Simulation summary

H_i near SiO₂/4H-SiC on the polar (0001) and (0001̄) faces (model 3), 4.9 Å from interface 1 into the 4H-SiC, Si-face (0001) 4H-SiC in contact with SiO₂, 1×C + 1×Si bonds for Q = +1, 3×Si bonds for Q = -1
functional: HSE06
remark: one site in one model; a metastable level; this method missed its lab check
optical transition level for charge 0 → -1 above E_V of 4H-SiC: 2.00 eV
ionic relaxation energy in charge state -1 after a vertical transition from charge state 0: 0.77 eV
optical transition level for charge -1 → 0 above E_V of 4H-SiC: 0.59 eV
ionic relaxation energy in charge state 0 after a vertical transition from charge state -1: 0.65 eV
mass-weighted distortion ΔQ (0/-1): 1.1 amu^½ Å